Simulation summary

Crystal & Symmetry & Method & Remark & Energy of formation [eV per atom] \\
\hline
Mn3Fe4Co & P2/m & DFT-PBEsol & - & 0.1 \\
In3Ga2As5 & I-4m2 & DFT-PBEsol & - & -0.2 \\
NaAgRuCl6 & P312, no. 149 & MACE-MPA-0 (machine-learned potential) & - & -0.9 \\
Au7Ag2In2 & Immm, no. 71 & optB88-vdW & doubtful: it includes the strain energy of another functional's geometry & -0.1 \\
Hf3STe5 & P3m1, no. 156 & rev-vdW-DF2 & - & -1.0 \\
Lu3O4I & P4/mmm, no. 123 & DFT-PBEsol & - & -3.2 \\
EuCuAs & P4/nmm, no. 129 & DFT-PBEsol & - & -0.8 \\
Zr2Si3C2Ge3 & R3m, no. 160 & DFT-PBEsol & - & 0.2 \\